rhombohedral InGaZnO4 [R3m] / DFT-PBEsol / lowest optical phonon at the zone centre (negative if imaginary): 86.61 cm⁻¹
hexagonal W4Ni3 [P6/mmm] / MACE-MPA-0 (machine-learned potential) / lowest optical phonon at the zone centre (negative if imaginary): -35.76 cm⁻¹
hexagonal Mg2Ga2O5 [P63/mmc] / DFT-PBEsol / lowest optical phonon at the zone centre (negative if imaginary): 48.93 cm⁻¹ / mean electronic relative permittivity: 3.754 / reflectance at 589 nm: 11.89 % / refractive index at 589 nm: 2.053 / extinction coefficient at 589 nm: 0.000 / refractive index at 193 nm: 2.235
TiSiSe [P4/nmm] / DFT-PBEsol / lowest optical phonon at the zone centre (negative if imaginary): 137.7 cm⁻¹
tetragonal ZrMnPd6 [P4/mmm] / DFT-PBEsol / lowest optical phonon at the zone centre (negative if imaginary): 105.3 cm⁻¹
tetragonal Pt5CdSi [P4/mmm] / PET-OMat-S (machine-learned potential) / lowest optical phonon at the zone centre (negative if imaginary): 55.02 cm⁻¹
MoTi5ZrN7 [R3m] / SevenNet-l3i5 (machine-learned potential) / lowest optical phonon at the zone centre (negative if imaginary): 59.67 cm⁻¹
monoclinic GaAl4B3Sb8 [Cm] / SevenNet-0 (machine-learned potential) / lowest optical phonon at the zone centre (negative if imaginary): 41.87 cm⁻¹
orthorhombic Gd2Ni8AlGe [Immm] / PET-OMat-S (machine-learned potential) / lowest optical phonon at the zone centre (negative if imaginary): 60.43 cm⁻¹
trigonal SrYZn2Ga2 [P-3m1] / SevenNet-l3i5 (machine-learned potential) / lowest optical phonon at the zone centre (negative if imaginary): 71.11 cm⁻¹
orthorhombic ScZnAlSn [Pmmm] / DFT (LDA) / lowest optical phonon at the zone centre (negative if imaginary): 104.5 cm⁻¹
tetragonal Co4Pd4PtCu4 [I4/m] / EAM (force field) / lowest optical phonon at the zone centre (negative if imaginary): 72.38 cm⁻¹
tetragonal CrPt9Au2 [P4/mmm] / DFT (r2SCAN) (remark: doubtful) / lowest optical phonon at the zone centre (negative if imaginary): 46.54 cm⁻¹
orthorhombic Ba2Pd3P3 [Immm] / PET-OMat-S (machine-learned potential) / lowest optical phonon at the zone centre (negative if imaginary): -37.43 cm⁻¹
tetragonal Lu5CSe4 [I4/m] / SevenNet-0 (machine-learned potential) / lowest optical phonon at the zone centre (negative if imaginary): -94.80 cm⁻¹
cubic Be3HgS4 [P-43m] / DFT-PBEsol / lowest optical phonon at the zone centre (negative if imaginary): 86.18 cm⁻¹ / mean electronic relative permittivity: 6.462 / long-wavelength refractive index (mean over directions): 2.542 / birefringence (extraordinary less ordinary index): 0.000
monoclinic Ta2CoAl4 [Cm] / PET-OMat-S (machine-learned potential) / lowest optical phonon at the zone centre (negative if imaginary): 84.79 cm⁻¹
trigonal MgSnF6 [P-31c] / SevenNet-0 (machine-learned potential) / lowest optical phonon at the zone centre (negative if imaginary): 81.64 cm⁻¹
trigonal Cu2GaScO4 [P-3m1], constrained to the Cu2GaAlO4 lattice / DFT-PBEsol / lowest optical phonon at the zone centre (negative if imaginary): 21.30 cm⁻¹ / mean electronic relative permittivity: 6.544 / long-wavelength refractive index (mean over directions): 2.558
rhombohedral GaAl4N2Sb3 [R3m] / PET-OMat-S (machine-learned potential) / lowest optical phonon at the zone centre (negative if imaginary): 36.88 cm⁻¹
tetragonal Nb7Mn [I4/mmm] / PET-OMat-S (machine-learned potential) / lowest optical phonon at the zone centre (negative if imaginary): 102.9 cm⁻¹
orthorhombic ordered Ga0.25Al0.75P0.5Sb0.5 [Amm2] / r²SCAN+D3(BJ) / lowest optical phonon at the zone centre (negative if imaginary): 52.47 cm⁻¹
Ti4MnCu3 [P4/mmm] / MACE-MPA-0 (machine-learned potential) / lowest optical phonon at the zone centre (negative if imaginary): 69.78 cm⁻¹
orthorhombic BaPbSn2O6 [Amm2] / SevenNet-l3i5 (machine-learned potential) / lowest optical phonon at the zone centre (negative if imaginary): 43.50 cm⁻¹